First-principles data

We ran DFT (r2SCAN) on cubic Ni20Sn3B6 in Fm-3m and found that its energy relative to competing phases is 9 meV atom⁻¹ and its Fermi-level density of states is 0.65 per eV per atom. When Nb4KrF22 in P-1 is calculated with r2SCAN+rVV10, the energy relative to competing phases is 18 meV atom⁻¹. When rhombohedral CsLa2Y2Te5 in R-3m is calculated with r2SCAN+rVV10, the energy relative to competing phases is 6 meV atom⁻¹ and the Fermi-level density of states is 0.48 per eV per atom. When LiZn2BO4 in Pmn21 is calculated with DFT (r2SCAN), the energy relative to competing phases is 17 meV atom⁻¹. When Ba10Au3I17 in P21/m is calculated with r2SCAN+rVV10 (remark: with spin-orbit coupling), the energy relative to competing phases is 43 meV atom⁻¹. When rhombohedral NaCo2O4 in R-3m is calculated with DFT (r2SCAN), the energy relative to competing phases is 8 meV atom⁻¹ and the Fermi-level density of states is 0.25 per eV per atom. When GeO2 in Pbcn is calculated with DFT (r2SCAN), the energy relative to competing phases is 26 meV atom⁻¹. We ran r2SCAN+rVV10 on orthorhombic KBaAgGeTe4 in I222 and found that its energy relative to competing phases is 36 meV atom⁻¹. We ran r2SCAN+rVV10 on tetragonal BaTh3RuS3 in P4/mmm and found that its energy relative to competing phases is 136 meV atom⁻¹. We ran r2SCAN+rVV10 on trigonal Mg5Zn2As2Te4 in P-3m1 and found that its energy relative to competing phases is 20 meV atom⁻¹. We ran DFT (r2SCAN) on ReTc3O in P-3m1 and found that its energy relative to competing phases is 16 meV atom⁻¹ and its Fermi-level density of states is 0.56 per eV per atom. We ran r2SCAN+rVV10 on rhombohedral La4C9 in R3c and found that its energy relative to competing phases is 10 meV atom⁻¹. We ran DFT (r2SCAN) on tetragonal Ta2FeNiGe2 in I-42d and found that its energy relative to competing phases is -5 meV atom⁻¹. When orthorhombic Sr2Bi2O7 in Imma is calculated with r2SCAN+rVV10, the energy relative to competing phases is -58 meV atom⁻¹. When hexagonal Al3BC in P63cm is calculated with DFT (r2SCAN), the energy relative to competing phases is -77 meV atom⁻¹. We ran DFT (r2SCAN) on tetragonal Pt5SiSb in P4/mmm (remark: with spin-orbit coupling) and found that its energy relative to competing phases is 57 meV atom⁻¹.